First-principles data

With HSE06, we obtain for Tl2AgAlF6 [No. 225] a volume of 16 Å³ per atom.
Calculations on Ta4RuC3 [No. 187] with r²SCAN yield an E_form of -0.6 eV atom⁻¹.
Calculations on sodium antimonite (NaSbO2) [No. 15] with r²SCAN yield a volume of 15 Å³ per atom.
Calculations on Ca4CoO5 [No. 156] with r²SCAN yield a largest site-resolved magnetic moment of 2.20 μB, a μ0M of 0.00 T and a FM stabilisation energy against the most favourable competing order of -89.8 meV per magnetic atom.
Calculations on U3ON2 [No. 12] with r²SCAN yield a density ρ of 14.31 g/cm3, a cohesive energy of 6.68 eV atom⁻¹ and a DOS(EF) of 0.76 per eV per atom.
With HSE06, we obtain for ZnThO3 [No. 62] a computed bandgap energy of 5.1 eV.
With r²SCAN, we obtain for CoTeSe [No. 10] a density ρ of 7.40 g/cm3, an E_hull (compound itself excluded from the hull) of 52 meV per atom, a cohesive energy of 3.37 eV atom⁻¹ and a DOS(EF) of 0.38 per eV per atom.
With r²SCAN, we obtain for Mn3Co3Ga2C [No. 131] a volume of 12 Å³ per atom.
Calculations on Ca2CdAs2 [Cmc21] with HSEsol yield an E_form of -1.1 eV atom⁻¹.
Calculations on orthorhombic LuGaO3 with r²SCAN yield a computed bandgap energy of 4.7 eV.
Calculations on NiSi3P4 [No. 121] with r²SCAN yield a modulus of rigidity of 70 GPa and a Young's modulus of elasticity of 176 GPa.
With r²SCAN+rVV10, we obtain for K2ReBr2Cl4 [No. 87] a volume of 27 Å³ per atom.
With r²SCAN+U, we obtain for CeIBr2 [Cmcm] a volume of 35 Å³ per atom.
Calculations on ScIrH [No. 123] with r²SCAN yield a volume of 12 Å³ per atom.
Calculations on Ra2FeMoO6 [No. 225] with r²SCAN yield a volume of 14 Å³ per atom.
Calculations on defect chalcopyrite HgAl2Se4 [I-4] with HSE06 yield a computed direct band gap of 2.41 eV.